formula & space group & method & shear modulus of elasticity [GPa] & modulus of elasticity [GPa] \\
\hline
Au1 In1 Sr1 & Pnma & r2SCAN meta-GGA & 21 & 56 \\
As1 Mn1 Ni6 & P4/mmm & r2SCAN meta-GGA & 88 & 228 \\
Mo3 N2 & Fddd & r²SCAN+rVV10 & 156 & 405 \\
Al1 Re2 & I4/mmm & DFT (PBEsol) & 150 & 381 \\
BaBi2O4 & C2/c & r2SCAN meta-GGA & 11 & 27 \\
SrRh4Zn8 & I4/mmm & r2SCAN meta-GGA & 49 & 130 \\
Cu2ZnSiTeS3 & Cm & r²SCAN+rVV10 & 34 & 90 \\
O4 Sn1 Ti1 & P-42₁m & r2SCAN meta-GGA & 107 & 275 \\
double perovskite Sr₂MgUO₆ & - & r2SCAN meta-GGA & 58 & 149 \\
K2Pd3Te4 & Fmmm & r²SCAN+rVV10 & 9 & 24 \\
C2 S1 Sc4 & R-3m & r²SCAN+rVV10 & 65 & 159 \\
elpasolite Cs₂NaScCl₆ & - & r²SCAN+rVV10 & 16 & 39 \\
Co6 Si4 Tm1 & P-6m2 & r2SCAN meta-GGA & 120 & 299 \\
As24 Cr1 Sb7 Te48 & Cm & r²SCAN+rVV10 & 14 & 35 \\
In1 Lu7 O32 W8 & C2 & r²SCAN+U & 72 & 189 \\
Hg24Cd7TiSe32 & Cm & r²SCAN+rVV10 & 12 & 33 \\